Calculated properties

trigonal GaBiCu₂O₄ (P-3m1) by PBEsol => V/N 13.6 Å³/atom